Computed values

## Co6OF11 (Amm2, orthorhombic)
PBE+U results
lattice constant a: 9.540 Å
lattice constant b: 6.750 Å
lattice constant c: 6.598 Å

## ordered Cd0.5Zn0.5O (R3m, rhombohedral), ε_biax = -0.5% in the (0001) plane
DFT-PBE results
volume: 14.5 Å³/atom